First-principles data

r²SCAN run on Nb2PtAu2 (Immm, no. 71) finished: Vzz(Pt) = -13.2 ×10²¹ V/m², asymmetry parameter of the electric field gradient at Pt = 0.90
r²SCAN run on Zr3NiIr2Zn3 (P-62m, no. 189) finished: Vzz(Ir) = 29.1 ×10²¹ V/m², asymmetry parameter of the electric field gradient at Ir = 0.00, absolute value of eQV_zz/h at the iridium nucleus = 573 MHz, highest ν_NQR(Ir) = 287 MHz
r²SCAN run on Ca3LaAu4 (Im-3m, no. 229) finished: Vzz(Au) = 7.91 ×10²¹ V/m², asymmetry parameter of the electric field gradient at Au = 0.00, absolute value of eQV_zz/h at the gold nucleus = 105 MHz, highest ν_NQR(Au) = 52.3 MHz
r2SCAN+rVV10 run on HgCdSe2 (I-42d) finished: Vzz(Hg) = 0.196 ×10²¹ V/m², asymmetry parameter of the electric field gradient at Hg = 0.00, absolute value of eQV_zz/h at the mercury nucleus = 1.83 MHz, highest ν_NQR(Hg) = 0.915 MHz